First-principles data

orthorhombic HfTa3Co2 in No. 42, (012)-oriented surface, treated as non-magnetic by r²SCAN -> surface energy γ 2.72 J/m2
NaAlSe2 in I4/mcm by HSE06 -> calculated lowest direct bandgap 3.60 eV
trigonal ScFeOs2Al2 in No. 164, (20-21)-oriented surface by r²SCAN -> surface energy γ 2.25 J/m2
cubic indium telluride chloride in No. 198 by r²SCAN+rVV10 -> bulk modulus B_0 28 GPa
triclinic BiAsO3 in No. 2 by r²SCAN+rVV10 -> calculated lowest direct bandgap 2.90 eV
hexagonal LiNi5Sn3 in No. 193 by r²SCAN -> shear modulus 41 GPa, tensile modulus 111 GPa
Ta9W18C18N9H in Amm2, no spin by r²SCAN -> formation energy from the elements -0.52 eV atom⁻¹
Cu2O in C2/m by r²SCAN+U+rVV10 -> density ρ 6.33 g/cm3 [experiment: Cu2O (phase not stated): density 6 g/cm³ (cubic crystals)]
monoclinic CaB3N in No. 14, (11-1)-oriented surface by r²SCAN -> surface energy γ 1.38 J/m2
monoclinic Bi3AsO6 in No. 15 by r²SCAN -> net magnetization 0.00 μ_B/atom
rhombohedral TlYTeSe in No. 166 by r²SCAN+rVV10 -> formation energy from the elements -1.42 eV atom⁻¹
Ni9Pd2B10 in C2/m, (001) surface, slab: large by r²SCAN -> adsorption energy E_ads of H at the r2SCAN level -0.30 eV, adsorption energy E_ads of S at the r2SCAN level -1.08 eV, r2SCAN-calculated ΔΔE_ads(H − S) 0.77 eV
LiCuO in I4/mmm by PBEsol -> density ρ 4.29 g/cm3
rhombohedral K3CuS2 in No. 167 by r²SCAN+rVV10, for its lowest face -> surface energy 0.32 J/m2, surface IP 2.73 eV
orthorhombic strontium nickelate in No. 62 by r²SCAN+U -> calculated lowest direct bandgap 2.10 eV
monoclinic Mg2HfTiN4 in No. 5 by r²SCAN+rVV10 -> formation energy from the elements -1.66 eV atom⁻¹